Task: estimate the r²SCAN result for V_{Pt}^0 in Sr6RhPt (space group P-31c) (supercell size: 32 atoms).
Answer: density of states within about 0.4 eV of the Fermi level 0.635 states/eV per atom

Task: estimate the rVV10 result for Hf3TaS2Se6 (space group P2/m).
Answer: density of states within about 0.4 eV of the Fermi level 0.315 states/eV per atom, shear modulus (Hill average) 24.97 GPa, Young's modulus (Hill average) 61.47 GPa and Poisson's ratio (Hill average) 0.231